## (131) Ca$_{6}$Te$_{5}$Se surface (#12), terminated by Ca$_{6}$Te$_{5}$Se over Ca$_{6}$Te$_{5}$Se, from the bulk band edges
r2SCAN+rVV10 results
ionisation energy: 4.75 eV